Calculated properties

With r2SCAN, we obtain for Al₃Ag(010) (R3̄m, No. 166) (film thickness 4.3 Å) (remark: doubtful: it includes the strain energy of another functional's geometry) a surface energy of 1.05 J/m². Calculations on the (11-20) surface of BaYbPBr (R3m) (6.7 Å film) with SevenNet-l3i5+D3(BJ) (machine-learned potential) yield a surface energy of 0.75 J/m².